{"compound": "wolframite-type indium orthotantalate", "method": "G0W0 from r2SCAN", "offset of the lowest direct bandgap above the fundamental bandgap in one-shot GW before excitonic corrections [eV]": 0.21}